Formula, Space group, System, Method, Result
Ag₃Sb₁₁, Cm, -, PET-OMat-S (machine-learned potential), ΔEf 0.11 eV per atom
RbKCdO₂, I4mm, -, MACE-MPA-0 (machine-learned potential), isotropic shear modulus μ (Hill approximation) 10.83 GPa; isotropic Young's modulus in the Voigt–Reuss–Hill (VRH) scheme 28.27 GPa; c11 32.89 GPa; c12 10.85 GPa; c13 18.91 GPa; c33 76.28 GPa
GeSi₆C, P3m1, +0.5% (0001) biaxial strain, r²SCAN, lattice strain Δd/d0 of the (0001) planes -0.160 %
D022 zirconium trialuminide, -, -, AM05, electronic density of states near the Fermi level (within about 0.2 eV) 0.344 states/eV per atom; avg. Fermi velocity vF 5.917 10⁵ m/s